Computed values

Mn3AgZn2 in Cmmm, No. 65 by r2SCAN => DOS near E_F (about ±0.2 eV) 0.421 states/eV per atom, spin polarization near the Fermi level -30.06 %, maximum atom-resolved spin moment 3.981 μ_B
ordered Zr0.5Ti0.5Si2 in F222, No. 22, shear strain of +2.25% between the [010] and [100] directions by vdW-DF2 => DOS near E_F (about ±0.2 eV) 0.396 states/eV per atom, elastic strain energy 1.993 meV atom⁻¹, shear stress component 1.702 GPa
AgCu2Sn in Pmn21, No. 31, -0.5% biaxial strain parallel to (001) by LDA => DOS near E_F (about ±0.2 eV) 0.287 states/eV per atom
PdSb in P63/mmc, No. 194, wurtzite-type initial configuration by r2SCAN => DOS near E_F (about ±0.2 eV) 0.639 states/eV per atom, energy difference ΔE with respect to the P63/mmc phase 278.2 meV atom⁻¹
ordered W0.5Mo0.5Te2, two-dimensional structure by LDA => DOS near E_F (about ±0.2 eV) 0.166 states/eV per atom
Ti2WAl5 in Pmm2, No. 25 by r2SCAN => DOS near E_F (about ±0.2 eV) 0.525 states/eV per atom
CaCoNiP2 in I-4m2, No. 119 by AM05 => DOS near E_F (about ±0.2 eV) 0.752 states/eV per atom, spin polarization near the Fermi level -22.24 %, maximum atom-resolved spin moment 0.389 μ_B
VReS2Te2 in P-6m2, No. 187 by LDA => DOS near E_F (about ±0.2 eV) 0.510 states/eV per atom
MoSiC2 in P3m1, -1.5% uniaxial strain along [0001] by SCAN => DOS near E_F (about ±0.2 eV) 0.302 states/eV per atom, average v_F 3.478 10⁵ m/s
Li2Ga in Cmcm, No. 63, +1% biaxial strain parallel to (010) by PBEsol => DOS near E_F (about ±0.2 eV) 0.244 states/eV per atom, elastic strain energy 0.528 meV atom⁻¹, average in-plane stress (σ_xx + σ_yy)/2 (tensile > 0) 0.582 GPa
Bi3GaBr3 in Pm-3m by SCAN => DOS near E_F (about ±0.2 eV) 0.441 states/eV per atom
PdPt5 in P-6m2, No. 187 by revPBE => DOS near E_F (about ±0.2 eV) 1.926 states/eV per atom
Hf2CSe2 in I4/mmm, No. 139, in the unit cell of Hf2CS2 by r2SCAN (remark: doubtful) => DOS near E_F (about ±0.2 eV) 0.088 states/eV per atom
HfZr2SiN2 in Amm2 by PBE => DOS near E_F (about ±0.2 eV) 0.522 states/eV per atom
TaNbV2N4 in Pmm2, No. 25, (001) in-plane biaxial strain of +3%, no out-of-plane cell relaxation by PW91 (remark: doubtful) => DOS near E_F (about ±0.2 eV) 0.107 states/eV per atom
Te in Pm-3m, +1.5% biaxial strain in the (110) plane by PBE => DOS near E_F (about ±0.2 eV) 0.597 states/eV per atom, elastic strain energy 3.286 meV atom⁻¹, average in-plane stress (σ_xx + σ_yy)/2 (tensile > 0) 0.822 GPa